First-principles data

| Compound | Symmetry | Functional | Result |
|---|---|---|---|
| ZnMn$_{8}$Nb$_{3}$ | Cm | r²SCAN | Nb 4d orbital occupancy per atom 4.5; DOS-weighted average of E − E$_{F}$ over occupied Nb 4d states -2.04 eV; Mn 3d orbital occupancy per atom 5.7; DOS-weighted average of E − E$_{F}$ over occupied Mn 3d states -2.78 eV; Zn 3d orbital occupancy per atom 10; DOS-weighted average of E − E$_{F}$ over occupied Zn 3d states -7.12 eV |
| Sn$_{2}$ZrSc | P2/c | r²SCAN | Sn 5p orbital occupancy per atom 3.0; DOS-weighted average of E − E$_{F}$ over occupied Sn 5p states -2.84 eV |
| SnAuCu$_{3}$ | P2$_{1}$3 | r²SCAN | Cu 3d orbital occupancy per atom 9.8; DOS-weighted average of E − E$_{F}$ over occupied Cu 3d states -3.05 eV; Au 5d orbital occupancy per atom 9.7; DOS-weighted average of E − E$_{F}$ over occupied Au 5d states -5.22 eV; Sn 5s orbital occupancy per atom 1.6; DOS-weighted average of E − E$_{F}$ over occupied Sn 5s states -7.92 eV |
| LaInTe2 | R3m | r²SCAN+rVV10 | La 5d orbital occupancy per atom 1.8; La 4f orbital occupancy per atom 0.2; band center ε_4f − E$_{VBM}$ of occupied La states -1.79 eV; In 5s orbital occupancy per atom 1.9; band center ε_5s − E$_{VBM}$ of occupied In states -3.76 eV; In 5p orbital occupancy per atom 1.1 |
| SrAg2Se2 | R-3m | r²SCAN | Ag 4d orbital occupancy per atom 9.9; band center ε_4d − E$_{VBM}$ of occupied Ag states -3.79 eV; Se 4p orbital occupancy per atom 5.1; band center ε_4p − E$_{VBM}$ of occupied Se states -2.40 eV |
| PaKRb$_{2}$F$_{8}$ | I-4m2 | r²SCAN | Rb 4p orbital occupancy per atom 6.0; band center ε_4p − E$_{VBM}$ of occupied Rb states -6.39 eV; K 3p orbital occupancy per atom 6.0; band center ε_3p − E$_{VBM}$ of occupied K states -9.26 eV; Pa 6d orbital occupancy per atom 1.3; band center ε_6d − E$_{VBM}$ of occupied Pa states -2.37 eV |
| L12 Pd$_{3}$Pu | - | r²SCAN | Pu 6d orbital occupancy per atom 2.4; DOS-weighted average of E − E$_{F}$ over occupied Pu 6d states -3.13 eV; Pu 5f orbital occupancy per atom 5.2; DOS-weighted average of E − E$_{F}$ over occupied Pu 5f states -0.98 eV; Pd 4d orbital occupancy per atom 9.2; DOS-weighted average of E − E$_{F}$ over occupied Pd 4d states -2.93 eV |
| InCu$_{2}$LaO$_{4}$ | P-3m1 | r²SCAN | La 5d orbital occupancy per atom 1.2; band center ε_5d − E$_{VBM}$ of occupied La states -3.49 eV; La 4f orbital occupancy per atom 0.3; band center ε_4f − E$_{VBM}$ of occupied La states -2.45 eV; Cu 3d orbital occupancy per atom 9.6; band center ε_3d − E$_{VBM}$ of occupied Cu states -0.99 eV |
| InAgPtZr | F-43m | r²SCAN | In 5s orbital occupancy per atom 1.2; DOS-weighted average of E − E$_{F}$ over occupied In 5s states -6.58 eV; In 5p orbital occupancy per atom 2.6; DOS-weighted average of E − E$_{F}$ over occupied In 5p states -3.25 eV |
| Al$_{2}$Ir$_{3}$Sr | P6/mmm | r²SCAN | Ir 5d orbital occupancy per atom 8.3; DOS-weighted average of E − E$_{F}$ over occupied Ir 5d states -2.53 eV; Al 3p orbital occupancy per atom 2.1; DOS-weighted average of E − E$_{F}$ over occupied Al 3p states -3.75 eV |
| MnNiSm$_{2}$O$_{6}$ | P2$_{1}$/c | r²SCAN+U | Sm 5d orbital occupancy per atom 1.2; band center ε_5d − E$_{VBM}$ of occupied Sm states -3.19 eV; Ni 3d orbital occupancy per atom 8.2; band center ε_3d − E$_{VBM}$ of occupied Ni states -2.83 eV; Mn 3d orbital occupancy per atom 4.8; band center ε_3d − E$_{VBM}$ of occupied Mn states -4.02 eV |
| Al$_{7}$Pt$_{4}$Sc$_{3}$ | C2/m | r²SCAN | Sc 3d orbital occupancy per atom 1.8; DOS-weighted average of E − E$_{F}$ over occupied Sc 3d states -2.09 eV; Pt 5d orbital occupancy per atom 9.0; DOS-weighted average of E − E$_{F}$ over occupied Pt 5d states -4.20 eV; Al 3p orbital occupancy per atom 2.3; DOS-weighted average of E − E$_{F}$ over occupied Al 3p states -3.71 eV |
| In$_{3}$Mg$_{4}$ | Immm | r²SCAN | In 5s orbital occupancy per atom 1.5; DOS-weighted average of E − E$_{F}$ over occupied In 5s states -5.44 eV; In 5p orbital occupancy per atom 2.9; DOS-weighted average of E − E$_{F}$ over occupied In 5p states -2.90 eV |
| SnMoTi$_{2}$ | Cmcm | r²SCAN | Sn 5p orbital occupancy per atom 3.1; DOS-weighted average of E − E$_{F}$ over occupied Sn 5p states -3.29 eV |
| RbUNbO6 | Imma | r²SCAN | Nb 4d orbital occupancy per atom 2.4; band center ε_4d − E$_{VBM}$ of occupied Nb states -3.61 eV; O 2p orbital occupancy per atom 4.7; band center ε_2p − E$_{VBM}$ of occupied O states -2.15 eV |
| Ag$_{2}$Pt$_{2}$La | I4/mmm | r²SCAN | Ag 4d orbital occupancy per atom 9.8; DOS-weighted average of E − E$_{F}$ over occupied Ag 4d states -4.66 eV |